{"compound": "Ca5In2Bi6", "space_group": "Pbam, No. 55", "system": "elements: Bi and In", "method": "r2SCAN+rVV10", "energy cost of the most favourable interchange of one bismuth atom and one indium atom [eV]": 1.16}